First-principles data

Task: estimate the r2SCAN+rVV10 shifted to the HSE06 gap result for C₄H₆N₄O₂ [Cmcm, no. 63].
Answer: refractive index for 589 nm light polarised parallel to the a-axis 1.71, refractive index nb at 589 nm 1.55 and RI at 589 nm (along c) 1.74